Calculated properties

Within r2SCAN on r2SCAN+rVV10 geometries, an F atom (bonded to C; one of 3 alike) of intact adsorbed CF4 on fluorinated m-HfO2(001) with 7.6 bridging F/nm² (adsorbed at an areal density of 0.95/nm²) (remark: one of several forms of this termination; the surface is metastable, as it has a lower form) is found to have a Bader charge of F (ground state) of -0.65 e, a Bader charge of F (with the core hole, counting its charge) of 0.09 e, an adsorbate's gain of Bader electrons with the core hole (which overstates the charge transfer) of 0.05 and a range of the initial-state F 1s shifts over the like atoms (highest less lowest) of 0.09 eV.
An F atom (bonded to 3 La of the surface) of reacted F2 (split into 2 × F (on La)) on hydroxylated hexagonal La2O3(0001) (10.0 OH/nm²) (adsorbed at an areal density of 0.83/nm²) was studied in r2SCAN on r2SCAN+rVV10 geometries (remark: one of several forms of this termination; the surface is metastable, as it has a lower form; other products may be lower; a little less sure, as it converged slowly), where its Bader charge of F (with the core hole, counting its charge) equals -0.04 e and its adsorbate's gain of Bader electrons with the core hole (which overstates the charge transfer) equals 0.21.
An F atom (in F5W; bonded to W, and to Al of the surface; F-W 2.12 Å, F-surface Al 1.78 Å) of reacted WF6 (split into F5W (on Al and O) and F (on Al)) on bare amorphous Al2O3 (coverage 0.90 per nm²) was studied in r2SCAN on r2SCAN+rVV10 geometries (remark: one small patch, and a learned potential made the glass; other products may be lower), where its Bader charge of F (ground state) equals -0.76 e.
A F interstitial adjacent to a vanadium substitutional on Si in 4H-silicon carbide (4H polytype, charge +2, on the Si site with 4 C at 1.88 to 1.89 Å, atom: F with 1 C at 1.46 Å and 1 V at 1.88 Å, part of the defect) was studied in r²SCAN, where its Bader charge of F (ground state) equals -0.70 e.
Within r2SCAN on r2SCAN+rVV10 geometries, an F atom (in F5W; bonded to W) of the adsorbed product of the step WF6 → WF5* + F* on adsorbate-free Co(0001) (adsorbed at an areal density of 1.19/nm²) (remark: the product may have lower forms) is found to have a Bader charge of F (ground state) of -0.59 e, a Bader charge of F (with the core hole, counting its charge) of 0.03 e and an adsorbate's gain of Bader electrons with the core hole (which overstates the charge transfer) of 0.83.
An F atom (bonded to Si of the surface; one of 2 alike) of reacted XeF2 (split into Xe (on Si) and 2 × F (on Si)) on pristine β-Si3N4(0001) (adsorbed at an areal density of 0.67/nm²) was studied in r2SCAN on r2SCAN+rVV10 geometries (remark: the surface is metastable, as it has a lower form; other products may be lower), where its Bader charge of F (ground state) equals -0.84 e, its Bader charge of F (with the core hole, counting its charge) equals -0.02 e and its adsorbate's gain of Bader electrons with the core hole (which overstates the charge transfer) equals 0.16.